{"formula": "added carbon atom in amorphous Ta4N", "case": "mean over cells", "xc": "r2SCAN on a learned potential's geometries", "remark": "a learned potential made the glass; too high, as those sites weren't relaxed in DFT", "median energy of the non-lowest sites above the most stable [eV]": 2.24}